Computed values

RuIr2Ga4Sn in P-4n2 | r2SCAN | net magnetization 0.00 μ_B/atom